Calculated properties

| Formula | Space group | Case | Functional | Remark | Result |
|---|---|---|---|---|---|
| AgIn2AlF6 | Fm-3m | - | PET-MAD-S 1.6 (machine-learned potential) | - | lowest optical phonon at the zone centre (negative if imaginary) -59.32 cm⁻¹ |
| Cu2Ni2AsP | #99 | - | PET-OMat-S (machine-learned potential) | - | lowest optical phonon at the zone centre (negative if imaginary) 73.59 cm⁻¹ |
| Hf2NbZn | #123 | - | GGA-PBEsol | - | lowest optical phonon at the zone centre (negative if imaginary) 95.45 cm⁻¹; resistivity from phonons at 300 K (in the basal plane) 27.85 μΩ cm; resistivity from phonons at 300 K (along c) 57.69 μΩ cm; electron-phonon coupling constant λ 0.805; electrons' mean free path at 300 K 2.720 nm |
| hcp elemental silver | #194 | -1% equibiaxial strain in (11-20) | GGA-PBEsol | - | lowest optical phonon at the zone centre (negative if imaginary) 69.89 cm⁻¹ |
| LiCdIrH6 | #216 | - | PET-MAD-S 1.6 (machine-learned potential) | - | lowest optical phonon at the zone centre (negative if imaginary) 92.88 cm⁻¹ |
| YZr2Ni2 | #139 | - | GGA-PBEsol | - | lowest optical phonon at the zone centre (negative if imaginary) 108.0 cm⁻¹ |
| Ba2Mg2P2O | #194 | - | r²SCAN | - | lowest optical phonon at the zone centre (negative if imaginary) 49.14 cm⁻¹; mean lattice thermal conductivity at 300 K 4.986 W/(m K); lattice thermal conductivity across the c axis at 300 K 5.370 W/(m K); lattice thermal conductivity along the c axis at 300 K 4.218 W/(m K); mean lattice thermal conductivity at 300 K with a single isotope of each element 5.049 W/(m K) |
| Zn2Ge2P2SbAs | P1 | +2.4% biaxial strain in the (001) plane | HSE | - | lowest optical phonon at the zone centre (negative if imaginary) 76.41 cm⁻¹ |
| Ta2Nb2CN | #156 | (11-20)-plane biaxial strain: +2%, cell clamped out of plane | GGA-PBEsol | - | lowest optical phonon at the zone centre (negative if imaginary) 66.06 cm⁻¹ |
| Ba3OTe2 | #164 | - | GGA-PBEsol | - | lowest optical phonon at the zone centre (negative if imaginary) -68.41 cm⁻¹; mean electronic relative permittivity 6.481; long-wavelength refractive index (mean over directions) 2.546 |
| In3Al2NP4 | Imm2 | - | SevenNet-l3i5 (machine-learned potential) | - | lowest optical phonon at the zone centre (negative if imaginary) 63.65 cm⁻¹ |
| Hg5S2Se3 | #160 | keeping the Cd5S2Se3 lattice | GGA-PBEsol | - | lowest optical phonon at the zone centre (negative if imaginary) 15.81 cm⁻¹ |
| Y4Si3GeO14 | Pm | - | r²SCAN | - | lowest optical phonon at the zone centre (negative if imaginary) 105.7 cm⁻¹; mean electronic relative permittivity 3.164; long-wavelength refractive index (mean over directions) 1.779 |
| Cs2K3NaH4F2 | #5 | - | GGA-PBEsol | - | lowest optical phonon at the zone centre (negative if imaginary) -53.67 cm⁻¹; mean electronic relative permittivity 2.709; long-wavelength refractive index (mean over directions) 1.646 |
| AgCuZn4 | P4/mmm | - | HSE | - | lowest optical phonon at the zone centre (negative if imaginary) 86.57 cm⁻¹ |
| aluminum orthovanadate (AlVO4) | #216 | (001)-plane biaxial strain: +2%, cell clamped out of plane | HSE | - | lowest optical phonon at the zone centre (negative if imaginary) 112.0 cm⁻¹ |
| Rh7Ga | #225 | uniaxially strained by +2.4% along [001], zero transverse strain | r²SCAN | - | lowest optical phonon at the zone centre (negative if imaginary) 103.4 cm⁻¹ |
| Cs2InScS4 | #164 | - | GGA-PBEsol | - | lowest optical phonon at the zone centre (negative if imaginary) 45.08 cm⁻¹; mean electronic relative permittivity 6.058; long-wavelength refractive index (mean over directions) 2.461; birefringence (extraordinary less ordinary index) -0.180 |
| Ba2IrZnN | #123 | uniaxially strained by +2% along [110], zero transverse strain | GGA-PBEsol | - | lowest optical phonon at the zone centre (negative if imaginary) 24.75 cm⁻¹ |
| Ni2In3 | P-3m1 | -1% biaxial strain in the (11-20) plane | PET-OMAD-S (machine-learned potential) | - | lowest optical phonon at the zone centre (negative if imaginary) 109.0 cm⁻¹ |
| MgScNi4 | #216 | - | GGA-PBEsol | - | lowest optical phonon at the zone centre (negative if imaginary) 132.1 cm⁻¹; electron-phonon coupling constant λ 0.153; electrons' mean free path at 300 K 9.360 nm |
| CaLa2Cu | #166 | - | r²SCAN | - | lowest optical phonon at the zone centre (negative if imaginary) 39.62 cm⁻¹ |
| ScBrI2 | #12 | P = 6 GPa | rVV10 | - | lowest optical phonon at the zone centre (negative if imaginary) 44.34 cm⁻¹ |
| HfZr2Al | #123 | - | r²SCAN | - | lowest optical phonon at the zone centre (negative if imaginary) 144.8 cm⁻¹; resistivity from phonons at 300 K (in the basal plane) 34.89 μΩ cm; resistivity from phonons at 300 K (along c) 42.73 μΩ cm; electron-phonon coupling constant λ 0.453; electrons' mean free path at 300 K 4.124 nm |
| LiMgLaPd2 | I-4m2 | - | HSE | - | lowest optical phonon at the zone centre (negative if imaginary) 80.86 cm⁻¹ |
| NiAs-type TiSe | P63/mmc | +2% biaxial strain in the (11-20) plane | vdW-DF3-opt1 | - | lowest optical phonon at the zone centre (negative if imaginary) 163.6 cm⁻¹ |
| YCrF6 | #148 | - | r²SCAN | doubtful: the cell's symmetry or starting geometry may have kept it from a lower structure | lowest optical phonon at the zone centre (negative if imaginary) -29.55 cm⁻¹ |
| CuPbSeTe | Pmn21 | - | rVV10 | - | lowest optical phonon at the zone centre (negative if imaginary) 19.43 cm⁻¹ |
| Sr2MnO2Cl2 | I4/mmm | -0.8% uniaxial strain along [001] | PET-OMat-S (machine-learned potential) | - | lowest optical phonon at the zone centre (negative if imaginary) 80.49 cm⁻¹ |
| CdPdAu6 | #139 | P = 6 GPa | PET-OMat-S (machine-learned potential) | - | lowest optical phonon at the zone centre (negative if imaginary) 55.08 cm⁻¹ |
| Y2PtAu | #225 | - | DFT-LDA | - | lowest optical phonon at the zone centre (negative if imaginary) 45.82 cm⁻¹ |
| Pb4MgS5 | R-3m | at 2 GPa | r²SCAN | - | lowest optical phonon at the zone centre (negative if imaginary) 35.25 cm⁻¹ |